When TaN (space group P-6m2) (WC-type structure, under a constant hydrostatic pressure of 4 GPa, in tension along [2-1-10], other stresses relaxed, stress and strain counted from the hydrostatic state) is calculated with r²SCAN, the d(Ta–N) of the most stretched bond at tensile strain ε = 12.5% is 2.314 Å, the d(Ta–N) of the most stretched bond at tensile strain ε = 15% is 2.334 Å, the d(Ta–N) of the most stretched bond at tensile strain ε = 17.5% is 2.354 Å, the d(Ta–N) of the most stretched bond at tensile strain ε = 20% is 2.374 Å, the d(Ta–N) of the most stretched bond at tensile strain ε = 22.5% is 2.392 Å and the d(Ta–N) of the most stretched bond at tensile strain ε = 25% is 2.408 Å.